Compound	Space group	Functional	Voigt–Reuss–Hill shear modulus [GPa]	Aggregate Young's modulus Y (VRH) [GPa]	ΔH_mix relative to InP (F-43m) and InSb (F-43m) [meV atom⁻¹]	Hill-averaged Poisson ratio	Longitudinal sound velocity v_l (polycrystalline) [km/s]	Polycrystalline transverse sound velocity [km/s]
In2SbP	P-4m2, no. 115	r²SCAN	26.48	68.14	55.04	0.287	4.106	2.245